Computed values

| compound | space group | method | result |
|---|---|---|---|
| LuZn3Hf3F21 | No. 15 | PBE0 | calculated lowest direct bandgap 9.30 eV; ρ_calc 4.52 g/cm³; energy relative to competing phases 16 meV atom⁻¹ |
| Be2B2O5 | No. 44 | HSEsol | calculated lowest direct bandgap 7.61 eV; ρ_calc 3.19 g/cm³; energy relative to competing phases 125 meV atom⁻¹ |
| Cs3H2I | No. 164 | HSE06 hybrid DFT | calculated lowest direct bandgap 3.64 eV; calculated band gap with SOC 3.62 eV |
| Cs2Te3 | No. 71 | HSE06 hybrid DFT | calculated lowest direct bandgap 1.28 eV; calculated band gap with SOC 1.18 eV; ρ_calc 4.87 g/cm³; energy relative to competing phases 26 meV atom⁻¹ |
| K4GeTe4 | P-43n | HSE06 hybrid DFT | calculated lowest direct bandgap 2.48 eV |
| Be3AlPSe3 | No. 26 | HSE06 hybrid DFT | calculated lowest direct bandgap 3.55 eV; calculated band gap with SOC 3.41 eV; ρ_calc 3.72 g/cm³; energy relative to competing phases 40 meV atom⁻¹ |
| Cs2Sn5Si3B16N16F24 | No. 1 | HSE06 hybrid DFT | calculated lowest direct bandgap 5.29 eV; calculated band gap with SOC 5.21 eV; ρ_calc 2.89 g/cm³; energy relative to competing phases 34 meV atom⁻¹ |
| Tl2LuSc5Te10 | No. 12 | HSE06 hybrid DFT | calculated lowest direct bandgap 1.30 eV; calculated band gap with SOC 0.92 eV; ρ_calc 5.77 g/cm³; energy relative to competing phases 6 meV atom⁻¹ |